First-principles data

| Formula | Symmetry | Theory | m_h* (harmonic average over directions) [m₀] |
|---|---|---|---|
| RbBeCl3 | Cmc21 | r²SCAN | 2.004 |
| orthorhombic Al2 As3 Ga1 | No. 20 | mBJ | 0.268 |
| monoclinic Cd3 Mg1 Se1 Te3 | No. 8 | r²SCAN | 0.340 |
| Li2HgSiSe4 | I-42m | HSE | 1.550 |